Calculated properties

formula	symmetry	system	theory	density of states N(E) averaged over approximately EF ± 0.4 eV [states/eV per atom]
NiPtGe₄	P2₁2₁2, #18	superlattice period 2 + 2	r2SCAN+rVV10	0.355
Hf₂Pd₂Ni₂ZnGa	P4̄m2, #115	superlattice period 2 + 2	OFR2	0.589